Task: estimate the PBE0-D3(BJ)//ωB97X-D3(BJ) result for the gas-phase DI channel e⁻ + SOF4 → 2e⁻ + SF4⁺ + O (remark: not checked against measurements).
Answer: thermochemical threshold energy at 0 K 15.20 eV